DD-PBE0 on HSE06 geometries run on anatase TiO2 (I41/amd), Fe on Ti's site, charge +1, spin 3/2, about D2d symmetry, nucleus: Ti with 6 O at 1.88 to 2.01 Å, 3.04 Å from the atom with the most spin, mean of 4 alike (remark: not checked against measurements; a lower, rearranged state exists) finished: quadrupole coupling eQVzz/h of ⁴⁷Ti = 7.10 MHz